Compound	Space group	System	Theory	Remark	Result
sulvanite VCu3S4	-	molybdenum dopant on a vanadium site (Mo_V), 1/4 substitution	DFT (PBE)	-	substitution energy E_sub 2.0 eV
monoclinic AlScGa2O6	Cm	-	SevenNet-l3i5 (machine-learned potential)	-	Hill shear modulus 69.94 GPa; isotropic Young's modulus in the Voigt–Reuss–Hill (VRH) scheme 182.1 GPa; highest Γ-point phonon frequency of the simulation cell 717.4 1/cm; formation energy referenced to the C2/m phases of GaAlO3 and GaScO3 30.89 meV/atom; Voigt-Reuss-Hill Poisson ratio ν_VRH 0.302; longitudinal sound speed in the polycrystalline material 7.331 km s⁻¹
SnCu2Ag	-	(100)-oriented film, slab thickness of about 9 Å, indexed in the ordered cell, Sn atoms nearest the surface replaced with Ta	DFT (PBE)	-	D(E) averaged from about 0.2 eV below to about 0.2 eV above EF 0.658 states/eV per atom
tetragonal GeSc2Te4	I-4m2	-	r2SCAN meta-GGA	-	unit-cell parameter a 5.907 Å; c-axis lattice parameter 11.70 Å; ρ_calc 5.472 g/cm^3; average distance from each atom to its closest neighbor 2.906 Å; mean nearest-neighbour (NN) distance of scandium for a coordination number of 6 2.935 Å
tetragonal HfTi2CN2	I4/mmm	-	PET-OMAD-S (machine-learned potential)	-	Hill shear modulus 167.3 GPa; isotropic Young's modulus in the Voigt–Reuss–Hill (VRH) scheme 412.2 GPa; elastic tensor component C11 463.3 GPa; elastic tensor component C12 182.3 GPa; elastic tensor component C13 103.4 GPa; elastic tensor component C33 604.6 GPa
trigonal WSeTe	P-3m1	two-dimensional crystal, thickness of 2 layers	r2SCAN meta-GGA	doubtful	CBM depth below vacuum 4.6 eV
alpha-lead fluoride	-	(001)-oriented surface, 15.3 Å thick	MACE-MPA-0 (machine-learned potential)	-	E_surf 0.2 J/m2
hexagonal gallium selenide	P-6m2	two-dimensional crystal, thickness of 4 layers	PBE+D3(BJ)	-	energy of cleavage 0.3 J/m2
tetragonal AgTi	P4/nmm	-	r2SCAN meta-GGA	doubtful	avg. Fermi velocity vF 4.750 10⁵ m/s
cubic aluminum antimonide	F-43m	(110)-oriented surface, 13.1 Å thick	SevenNet-0 (machine-learned potential)	-	E_surf 0.5 J/m2
PdSeS	Pca21	(100) surface, 8.7 Å film	r2SCAN meta-GGA	-	CBM depth below vacuum 4.7 eV
TaNbAsP	Imm2	(100) surface, 10.0 Å film	DFT (PBE)	doubtful: it includes the strain energy of another functional's geometry	E_surf 2.4 J/m2
cubic SnPt4Y4Ge3	P-43m	-	MACE-MPA-0 (machine-learned potential)	doubtful: the cell is unstable against strain in DFT	Hill shear modulus 17.52 GPa; isotropic Young's modulus in the Voigt–Reuss–Hill (VRH) scheme 47.89 GPa; Voigt-Reuss-Hill Poisson ratio ν_VRH 0.367; longitudinal sound speed in the polycrystalline material 3.067 km s⁻¹; polycrystalline shear wave velocity 1.407 km s⁻¹; Debye temperature derived from elastic moduli 165.9 K
rhombohedral nickel bromide	R-3m	indium dopant on a nickel site (InNi), doped with 25% indium	DFT (PBEsol)	-	net spin magnetisation per cell 5.016 μ_B; maximum site-projected spin moment 1.259 μ_B
antifluorite lithium selenide	-	(111)-oriented surface, 6.9 Å thick	PBEsol+D3	-	E_vac − E_VBM 4.5 eV
SnSiC2	P3m1	-	HSE06@PBE	-	computed max. energy gap near EF 1.553 eV; computed gap between the highest occupied and lowest unoccupied levels 1.553 eV